{"formula": "ordered Mg₀.₅Zn₀.₅Se", "sg": "P3m1", "xc": "WC", "harmonic mean of the directional hole effective masses [mₑ]": 0.331}
{"formula": "O3-NaScO₂", "sg": "R-3m", "xc": "DFT-r2SCAN", "harmonic mean of the directional hole effective masses [mₑ]": 1.028}